DFT results

1. B-niobium pentoxide [C2/c], W interstitial defect: DFT-r2SCAN (remark: the guest may have taken a host atom's site) Bader charge of the W atom (defect charge +6) 3.23 e, Bader charge of the W atom (defect charge +4) 2.78 e